Calculated properties

| formula | symmetry | theory | calculated bandgap energy [eV] |
|---|---|---|---|
| C14H12N2O3 | Cc | HSE06 | 2.7 |
| MgMoB4 | P6/mmm | r2SCAN | 0.0 |
| SrPb2NpO6 | R3 | r²SCAN+U | 2.6 |
| CsZn2(BO3)Cl2 | R32 | GW (G0W0 from r²SCAN) | 7.0 |
| Gd2SiCl2 | P-3m1 | HSE06 | 0.3 |
| Sr6Rh2NI3 | C2/m | r²SCAN+rVV10 | 0.7 |
| Tl2InSbCl6 | R3 | r²SCAN+rVV10 | 2.4 |
| La2YCuTe5 | Cmc21 | HSE06 | 0.7 |